crystal & case & functional & remark & result \\
\hline
solid VF5 & chain structure, space group Pnma, 8 formula units per primitive cell & rev-vdW-DF2 & - & wavenumber of the lowest-lying optical phonon at the Brillouin zone center 9 cm⁻¹ \\
amorphous ternary oxide containing gallium and zinc in a mole ratio of 5 to 1 & O atom (bonded to 3 Ga and 1 Zn; 3.73 Å from the defect) at interstitial H (charge +1; as a hydroxyl; nearest metals Ga at 2.3 Å, Ga at 2.5 Å, Zn at 2.6 Å, Ga at 2.6 Å and Zn at 3.1 Å) & r2SCAN & not checked against measurements; a learned potential made the glass; without the cell's charged background, about 0.2 eV higher per unit of positive charge; with the core hole its sign may differ & initial-state O 1s binding energy relative to the average for oxygen in the defect-free film 0.15 eV; initial-state O 1s core-level shift (CLS) from the same atom's binding energy in the pristine structure 0.09 eV \\
HCHO* dissociation to CH2* and O* on the PhEt-covered Mo(110) surface (1.7 PhEt/nm²) & 1.75 nm² cell, PhEt: ethylbenzene & optB88-vdW//rev-vdW-DF2 & the same calculation in rev-vdW-DF2 missed its lab check on clean surfaces' barriers; the search may have missed a lower arrangement of the layer & ETS − EIS, with the adsorbed reactant as initial state 0.43 eV; activation energy of the reverse reaction from the separately adsorbed products 2.05 eV \\
diffusion of the interstitial H along the coincidence interface of Pnma NiSi(010) with two sheets of graphene & commensurate 4:21 surface cells, θ = 12.6°, ε(graphene) = 2.4%, 1% & RPBE+D4 & the same calculation in r2SCAN missed its lab check; an idealized interface & Em along [100] 0.71 eV; Em along [00-1] 0.71 eV; migration barrier along the easiest direction, referenced to bulk 0.34 eV; migration barrier in the easiest direction minus the bulk's, plus the segregation energy -1.03 eV \\